Simulation summary

| Crystal | Symmetry | Case | Method | Remark | Result |
|---|---|---|---|---|---|
| Mn2Fe3Pd | #12 | - | hybrid DFT (HSE06) | - | calculated bandgap 0.00 eV |
| YPd6Ga4 | #187 | Cd incorporated on the Ga sublattice (9-fold site), 1 in every 12 substituted | DFT (PBEsol) | - | ΔE_sub 1.64 eV |
| Ba2CrO3F | #129 | (100)-oriented surface, thickness t = 5.9 Å | DFT (PBEsol) | - | E_surf 0.90 J/m² |
| YW4O12 | #139 | neutral Y interstitial, simulation box of 34 atoms | hybrid DFT (HSE06) | - | density of states within about 0.4 eV of the Fermi energy 0.195 states/eV per atom |
| Cd4SSe2Te | R3m | neutral Cd vacancy (site 5 of 8), 48-atom cell, from the pure elements | SevenNet-l3i5+D3(BJ) (machine-learned potential) | - | E_f 2.71 eV |
| NiCu2Al | #139 | (100)-oriented surface, thickness t = 7.0 Å | AM05 | - | density of states within about 0.2 eV of the Fermi energy 0.448 states/eV per atom |
| In2AsSb | P4/nmm | Si substituting for As, 1 in 8 | hybrid DFT (HSE06) | doubtful | ΔE_sub 0.92 eV |
| AlBAs2 | #115 | (100)-oriented surface, thickness t = 16.4 Å | DFT (r2SCAN) | - | E_surf 0.82 J/m² |
| Zr3CoGe2 | #62 | (001)-oriented surface, thickness t = 10.4 Å | HSEsol | - | density of states within about 0.2 eV of the Fermi energy 0.551 states/eV per atom |
| Be2Zn3Se5 | #160 | (11-20)-oriented surface, thickness t = 7.7 Å | DFT (r2SCAN) | - | calculated bandgap 2.91 eV |
| La3Cu2Sn2 | #71 | - | DFT (PBEsol) | - | mean atomic volume 26.4 A^3/atom |
| MgSc2Hf | R-3m | (10-10) surface, 3.7 Å film | r2SCAN+SOC | doubtful: a label or description may not fit the structure that was computed | density of states within about 0.2 eV of the Fermi energy 1.771 states/eV per atom |
| Ti3Cu2 | #139 | (110)-oriented surface, thickness t = 8.7 Å | DFT-LDA | doubtful: it includes the strain energy of another functional's geometry | E_surf 1.98 J/m² |
| Co3Ni | #59 | (100)-oriented surface, thickness t = 4.0 Å | PBEsol+SOC | - | work function φ 5.12 eV |
| NaBe4As3 | #166 | neutral O in an interstitial position, pure-element reservoirs, 32-atom supercell | hybrid DFT (HSE06) | doubtful: it includes the strain energy of another functional's geometry | E_f -2.11 eV |
| PuNiC2 | #38 | S incorporated on the C sublattice, S doping level: 6.25% | DFT (PBEsol) | - | cell parameter a 3.592 Å; cell length b 4.541 Å; unit cell dimension c 6.002 Å; mean dopant–nearest-neighbour distance 1.766 Å; volume change per atom 2.374 % |
| CaAuBi2 | #129 | neutral Au vacancy, simulation box of 32 atoms | DFT (r2SCAN) | - | density of states within about 0.4 eV of the Fermi energy 0.523 states/eV per atom |
| Li4Sr4As3P | Pm | - | DFT-LDA | doubtful: it includes the strain energy of another functional's geometry | E_mix (ref. LiSrAs and LiSrP, both Pnma) 1.795 meV/atom |
| TiRuIr2O8 | Imm2 | - | BLYP | - | mean atomic volume 11.2 A^3/atom |
| CrPO5 | - | S incorporated on the P sublattice in a sheet, 1 in every 4 substituted | DFT (r2SCAN) | - | calculated largest gap near EF 1.730 eV; calculated gap between the highest occupied and lowest unoccupied levels 0.000 eV |
| Cu3Al | P3m1 | (11-20) surface, 4.0 Å film | DFT (r2SCAN) | - | E_surf 1.60 J/m² |
| Nb2Rh2InSb | #122 | neutral Nb vacancy, pure-element reservoirs, 24-atom supercell | PET-OMat-S (machine-learned potential) | - | E_f 2.39 eV |
| InAu2Sb | #166 | - | HISS | - | density of states within about 0.2 eV of the Fermi energy 0.375 states/eV per atom; Fermi velocity averaged over the Fermi surface 12.72 10⁵ m/s |
| Sr2As | #139 | - | PBE0 | - | calculated gap between the highest occupied and lowest unoccupied levels 0.425 eV |